{"formula": "Ta4Rh5In", "sg": "P4/mmm", "case": "(110) surface, 8.1 Å film", "xc": "r2SCAN+rVV10+SOC", "remark": "doubtful: it includes the strain energy of another functional's geometry", "surface energy per unit area [J m-2]": 2.78}
{"formula": "In3Ni2 (11-20)", "sg": "P-3m1, #164", "case": "film thickness 8.7 Å", "xc": "GGA-PBEsol", "surface energy per unit area [J m-2]": 1.12}
{"formula": "Y2TeS (11-20)", "sg": "P63/mmc, #194", "case": "film thickness 4.0 Å", "xc": "r²SCAN", "surface energy per unit area [J m-2]": 0.82}
{"formula": "SnInZr (001)", "sg": "Cmcm, #63", "case": "film thickness 10.4 Å", "xc": "HSEsol", "remark": "doubtful: it includes the strain energy of another functional's geometry", "surface energy per unit area [J m-2]": 1.34}
{"formula": "PbBrI", "sg": "Pnma", "case": "(110) surface, 10.0 Å film", "xc": "LDA", "remark": "doubtful: it includes the strain energy of another functional's geometry", "surface energy per unit area [J m-2]": 0.29}
{"formula": "Sc3As2 (010)", "sg": "Pnma, #62", "case": "film thickness 7.7 Å", "xc": "HSE06", "remark": "doubtful: it includes the strain energy of another functional's geometry", "surface energy per unit area [J m-2]": 1.48}
{"formula": "CoCr2B2 (101)", "sg": "P4/mbm, #127", "case": "film thickness 5.2 Å", "xc": "HSE06", "remark": "doubtful: it includes the strain energy of another functional's geometry", "surface energy per unit area [J m-2]": 3.15}
{"formula": "RuWTaTi (110)", "sg": "P4mm, #99", "case": "film thickness 17.7 Å", "xc": "PET-MAD-S 1.6 (machine-learned potential)", "surface energy per unit area [J m-2]": 2.98}
{"formula": "Zn4AgAu5 (110)", "sg": "P4/mmm, #123", "case": "film thickness 4.3 Å", "xc": "LDA", "remark": "doubtful: it includes the strain energy of another functional's geometry", "surface energy per unit area [J m-2]": 1.60}
{"formula": "Rb4FrH5 (100)", "sg": "Immm, #71", "case": "film thickness 8.5 Å", "xc": "rSCAN", "remark": "doubtful: it includes the strain energy of another functional's geometry", "surface energy per unit area [J m-2]": 0.25}
{"formula": "SrAg2SeTe", "sg": "P3m1", "case": "(11-20) surface, 9.0 Å film", "xc": "MS0", "remark": "doubtful: it includes the strain energy of another functional's geometry", "surface energy per unit area [J m-2]": 0.37}
{"formula": "GaAcF6 (11-20)", "sg": "R-3m, #166", "case": "film thickness 3.6 Å", "xc": "HSE06", "surface energy per unit area [J m-2]": 0.38}
{"formula": "FePt3Ni4", "sg": "Immm", "case": "(010) surface, 3.7 Å film", "xc": "EAM (force field)", "surface energy per unit area [J m-2]": 2.54}
{"formula": "D024 Pt3Ti (0001)", "case": "film thickness 15.7 Å", "xc": "HSEsol", "remark": "doubtful: it includes the strain energy of another functional's geometry", "surface energy per unit area [J m-2]": 2.30}
{"formula": "LiMgBN2", "sg": "I-4m2", "case": "(100) surface, 11.3 Å film", "xc": "GGA-PBEsol", "surface energy per unit area [J m-2]": 0.73}
{"formula": "LaCsSTe (11-20)", "sg": "R3m, #160", "case": "film thickness 8.9 Å", "xc": "GGA-PBEsol", "surface energy per unit area [J m-2]": 0.45}
{"formula": "Sr2NiO3Cl", "sg": "P4/nmm", "case": "(100) surface, 7.6 Å film", "xc": "MACE-MPA-0 (machine-learned potential)", "surface energy per unit area [J m-2]": 0.67}
{"formula": "Cu2Mg2Ca (100)", "sg": "I4/mmm, #139", "case": "film thickness 4.2 Å", "xc": "GGA-PBEsol", "surface energy per unit area [J m-2]": 0.87}
{"formula": "WNi2", "sg": "P6/mmm", "case": "(10-10) surface, 3.5 Å film", "xc": "AM05", "surface energy per unit area [J m-2]": 3.44}
{"formula": "ZrCu2Rb2S4 (010)", "sg": "C2/m, #12", "case": "film thickness 7.6 Å", "xc": "r2SCAN+rVV10", "surface energy per unit area [J m-2]": 0.64}
{"formula": "In2BSb3", "sg": "I-4m2", "case": "(100) surface, 8.5 Å film", "xc": "r²SCAN", "surface energy per unit area [J m-2]": 0.38}
{"formula": "Cu4PdPt5 (110)", "sg": "P4/mmm, #123", "case": "film thickness 5.8 Å", "xc": "r²SCAN", "surface energy per unit area [J m-2]": 2.01}
{"formula": "Ni2PtCo (100)", "sg": "I-4m2, #119", "case": "film thickness 3.6 Å", "xc": "PBEsol+SOC", "remark": "doubtful: it includes the strain energy of another functional's geometry", "surface energy per unit area [J m-2]": 2.53}
{"formula": "Ni2Pt (100)", "sg": "C2/m, #12", "case": "film thickness 3.9 Å", "xc": "MEAM (force field)", "surface energy per unit area [J m-2]": 2.12}